Calculated properties

monoclinic HfO2 [P21/c], Ba on Hf's site next to N on O's site, charge +3, on the O site with 3 Hf at 2.04 to 2.14 Å, atom: Ba with 9 O at 2.31 to 3.19 Å and 1 N at 2.82 Å, part of the defect
functional: r2SCAN ΔSCF
remark: such values missed their lab check, which had only other elements
Ba 3d core-level binding energy shift relative to substitutional Ba on the Hf site in charge state -2: 3.15 eV
initial-state contribution to the Ba 3d core-level shift relative to substitutional Ba on the Hf site in charge state -2: 3.24 eV
core-hole screening contribution to the Ba 3d binding-energy shift with respect to substitutional Ba_Hf with charge -2: -0.09 eV